1. InGaZnO4 in the amorphous phase, In atom (bonded to 6 O; 2.31 Å from the defect) at an O vacancy (charge +2; the missing O was bonded to 1 In and 2 Ga; nearest metals Ga at 1.9 Å, Ga at 2.2 Å, In at 2.3 Å, Zn at 2.8 Å and Zn at 2.9 Å): LAK on r²SCAN geometries (remark: such values missed their lab check, which had only other elements; a learned potential made the glass) ¹¹⁵In C_Q -185 MHz